First-principles data

InGaZnO4 in the amorphous phase, O atom (bonded to 1 In, 2 Ga and 1 Zn; 2.63 Å from the defect) at interstitial H (charge -1; as H on metal; nearest metals Zn at 1.8 Å, In at 2.0 Å, Ga at 2.8 Å, Ga at 3.1 Å and In at 3.2 Å) / r2SCAN meta-GGA (remark: such values missed their lab check; a learned potential made the glass; usually not the lowest form at this charge; the sign means little, as η is near 1) / ¹⁷O quadrupole coupling C_Q (eQV_zz/h): -3.09 MHz / η_Q: 0.91